La8N4S3Se3 in Pm was studied in revPBE (remark: doubtful: it includes the strain energy of another functional's geometry), where its E_form equals -1.88 eV per atom.
Li2Ta2P3Cl3 in Amm2 was studied in GGA-PBE, where its E_form equals -0.59 eV per atom.
GeSiO₄ in P3̄m1, No. 164 was studied in GGA-PBEsol (remark: doubtful: it includes the strain energy of another functional's geometry), where its E_form equals -2.07 eV per atom.
TaNb₄N₅ in Cm, No. 8 was studied in rev-vdW-DF2 (remark: doubtful: it includes the strain energy of another functional's geometry), where its E_form equals -1.34 eV per atom.
Within PET-OMAD-S (machine-learned potential), K4P3Cl3 in Cm (remark: doubtful: it relaxed to a cell whose proportions differ from the given one's by over 8%) is found to have an E_form of -0.97 eV per atom.
HfTiSi₂ in Pmc2₁, No. 26 was studied in rev-vdW-DF2 (remark: doubtful: it includes the strain energy of another functional's geometry), where its E_form equals -0.76 eV per atom.
WMoN2 in P3m1 (P3m1 order with 12% unlike pairs) was studied in GGA-PBEsol, where its E_form equals -0.51 eV per atom.
Within GGA-PBE, ZrNbGeSi in R3m, No. 160 is found to have an E_form of -0.47 eV per atom.
Sr₃Fe₂O₅Br₂ in I4/mmm, No. 139 was studied in GGA-PBE (remark: doubtful: it includes the strain energy of another functional's geometry), where its E_form equals -2.09 eV per atom.
Mo2SeTe3 in P-3m1 (P-3m1 order with 20% unlike pairs) was studied in rev-vdW-DF2, where its E_form equals -0.31 eV per atom.
Within GGA-PBE, Hf5ZrN6 in P-6m2 is found to have an E_form of -1.73 eV per atom.
AgAu2Pt in F-43m was studied in PET-MAD-S 1.6 (machine-learned potential), where its E_form equals 0.06 eV per atom.